Calculations on one He atom in vitreous Ga$_{2}$O$_{3}$ (min.-energy site, 1 cell, d(center–nearest atom) = 2.3 Å in pristine glass, min. contact d(He···O) = 2.38 Å) with PBE0-D3(BJ) on r2SCAN+rVV10 geometries (remark: not checked against measurements; a learned potential made the glass) yield a solution energy (from the free gas, negative if bound) of 0.19 eV.

Calculations on one CH4 molecule in a-C:H network whose H atomic fraction is 36% (represented by C$_{96}$H$_{54}$) (lowest-energy site in one cell, centered 2.63 Å from the nearest atom of the pristine glass, shortest H–H contact 2.10 Å) with r2SCAN on r2SCAN+rVV10 geometries (remark: not checked against measurements; the glass is a bond-switching model) yield a solution energy (from the free gas, negative if bound) of 0.00 eV.

Calculations on interstitial I in W in Im-3m (most stable site, I next to 9 W, host W displaced off the lattice sites, I taken from I2 gas) with RPBE on rescaled r2SCAN geometries (remark: not checked against measurements; the small cell strains the interstitial, raising its energy) yield a solution energy (without zero-point energy) of 14.11 eV and a solution energy (with zero-point energy from r2SCAN) of 14.15 eV.

Calculations on an extra Ba atom in amorphous InGaZnO4 (charge +2, Fermi level at mid-gap, mean over cells' lowest sites) with PBEsol on r2SCAN geometries (remark: not checked against measurements; a learned potential made the glass) yield a solution energy (against bulk Ba) of -5.69 eV and a solution energy (against a free Ba atom) of -7.80 eV.

With RPBE on r2SCAN geometries, we obtain for Co on the B site in hexagonal ZrB$_{2}$ in P6/mmm (element-rich limits at μ$_{i}$ = μ$_{i}$(pure element) or where a vacancy formation energy reaches zero, other compounds neglected) (remark: not checked against measurements; may not be converged with the cell's size) a solution energy (Zr-rich, Co from bulk Co) of 1.32 eV and a solution energy (B-rich, Co from bulk Co) of 2.81 eV.

With r2SCAN, we obtain for one Cl atom captured by the Au monovacancy in cubic AuAl$_{2}$ in Fm$\bar{3}$m (Cl adjacent to 8 Al, relative to the defect-free crystal and gas-phase Cl$_{2}$, pure Au as reservoir for the removed Au) (remark: not checked against measurements) a solution energy (without zero-point energy) of 2.43 eV.

Calculations on Au on Al's site in Al3Sc in Pm-3m with optB86b-vdW on r2SCAN geometries (remark: not checked against measurements) yield a solution energy (against bulk Au and bulk Al) of -0.72 eV.

Calculations on one He atom in hydrogenated amorphous silicon carbonitride (SiCN:H) with 21% H (modelled as Si46N32C26H28) (at one cell's lowest site, centred 2.19 Å from the nearest atom of the undisturbed glass, closest contact He to H 2.20 Å) with rev-vdW-DF2 on r2SCAN+rVV10 geometries (remark: not checked against measurements; the glass is a bond-switching model) yield a solution energy (from the free gas, negative if bound) of -0.01 eV.

Calculations on W on Ti's site in TiC in Fm-3m (rich limits set by the pure elements or spontaneous vacancies, ignoring other compounds) with RPBE on r2SCAN geometries (remark: not checked against measurements) yield a solution energy (Ti-rich, W from bulk W) of -0.47 eV and a solution energy (C-rich, W from bulk W) of -0.97 eV.

With PBEsol on rescaled r2SCAN geometries, we obtain for H trapped at a vacancy of Mo in Mo3Si in Pm-3n (H next to 3 Mo and 1 Si, including the vacancy's formation, H taken from H2 gas, removed Mo referred to the pure element) (remark: not checked against measurements) a solution energy (without zero-point energy) of 2.17 eV and a solution energy (with zero-point energy from r2SCAN) of 2.26 eV.

With rev-vdW-DF2 on r2SCAN+rVV10 geometries, we obtain for one triplet O2 molecule in PSG with a cation fraction P/(P + Si) of 1/9 (model Si$_{32}$P$_{4}$O$_{74}$) (lowest-energy site in one cell, centered 2.97 Å from the nearest atom of the pristine glass, shortest O–O contact 2.89 Å) (remark: not checked against measurements; the glass is a bond-switching model; the search can miss sites where the gas takes an electron or reacts) a solution energy (from the free gas, negative if bound) of -0.23 eV.

Calculations on one excess Cu atom in organosilicate low-k dielectric (SiCOH) with 1/4 of bridges as CH$_{2}$ (charge -1, Fermi level at the gap centre, ⟨lowest-energy site⟩ averaged over the simulation cells) with r2SCAN (remark: not checked against measurements; the glass is a bond-switching model) yield a solution energy (against bulk Cu) of 3.21 eV and a solution energy (against a free Cu atom) of -0.69 eV.

Calculations on amorphous Ta$_{36}$Si$_{14}$N$_{50}$ with one added K atom (geometry-optimized from the largest cavities, site average) with RPBE on r2SCAN geometries (remark: not checked against measurements; a learned potential made the glass; the glass settled further at some sites) yield a solution energy (against bulk K) of 1.62 eV.

With r2SCAN+rVV10 on rescaled r2SCAN geometries, we obtain for Br trapped at a vacancy in Rh in Fm-3m (Br next to 12 Rh, including the vacancy's formation, Br taken from HBr with release of H2) (remark: not checked against measurements) a solution energy (without zero-point energy) of 3.30 eV and a solution energy (with zero-point energy from r2SCAN) of 3.29 eV.

Calculations on amorphous InGaZnO$_{4}$ with one added Ga atom (charge +3, Fermi level at the gap centre, ⟨lowest-energy site⟩ averaged over the simulation cells) with r2SCAN+rVV10 on r2SCAN geometries (remark: not checked against measurements; a learned potential made the glass) yield a solution energy (against bulk Ga) of -4.17 eV and a solution energy (against a free Ga atom) of -7.20 eV.

With RPBE on r2SCAN geometries, we obtain for Hf on the Ni site in cubic NiAl in Pm$\bar{3}$m (element-rich limits at μ$_{i}$ = μ$_{i}$(pure element) or where a vacancy formation energy reaches zero, other compounds neglected) (remark: not checked against measurements) a solution energy (Ni-rich, Hf from bulk Hf) of 2.58 eV and a solution energy (Al-rich, Hf from bulk Hf) of 1.54 eV.

Calculations on an interstitial Co atom in trigonal Ta$_{2}$N in P$\bar{3}$1m with PBEsol on r2SCAN geometries (remark: not checked against measurements) yield a solution energy (against bulk Co) of 3.47 eV.

Calculations on amorphous GeO$_{2}$ with one added Al atom (charge +3, Fermi level at the gap centre, ⟨lowest-energy site⟩ averaged over the simulation cells) with PBEsol on r2SCAN geometries (remark: not checked against measurements; a learned potential made the glass) yield a solution energy (against bulk Al) of -2.28 eV and a solution energy (against a free Al atom) of -6.09 eV.

Calculations on one H2O molecule in OH-containing amorphous SiO$_{2}$ (OH/Si molar ratio 1/6, cell composition Si$_{36}$O$_{75}$H$_{6}$) (min.-energy site, 1 cell, d(center–nearest atom) = 2.41 Å in pristine glass, min. contact d(O···H) = 1.65 Å) with r2SCAN+rVV10 (remark: not checked against measurements; the glass is a bond-switching model) yield a solution energy (from the free gas, negative if bound) of -0.84 eV and a zero-point correction to the solution energy of 0.11 eV.

With RPBE on r2SCAN geometries, we obtain for amorphous Ti$_{42}$C$_{17}$N$_{41}$ with one added Na atom (geometry-optimized from the largest cavities, site average) (remark: not checked against measurements; a learned potential made the glass) a solution energy (against bulk Na) of 0.17 eV.

Calculations on interstitial Ni in MoN in Pnma with PBEsol on r2SCAN geometries (remark: not checked against measurements; the perfect host can distort, which makes this less sure) yield a solution energy (against bulk Ni) of 4.34 eV.

Calculations on amorphous SiO$_{2}$ with one added Rh atom (charge +2, Fermi level at the gap centre, ⟨lowest-energy site⟩ averaged over the simulation cells) with DD-PBE0 on r2SCAN geometries (remark: not checked against measurements; a learned potential made the glass) yield a solution energy (against a free Rh atom) of 0.08 eV.

With RPBE on r2SCAN geometries, we obtain for amorphous W$_{2}$N with one added Sb atom (geometry-optimized from the largest cavities, site average) (remark: not checked against measurements; a learned potential made the glass; the glass settled further at some sites) a solution energy (against bulk Sb) of 0.80 eV.

With r2SCAN, we obtain for Pt on the Ta site in hexagonal TaSi$_{2}$ in P6$_{2}$22 (remark: not checked against measurements) a solution energy (against bulk Pt and bulk Ta) of 2.07 eV.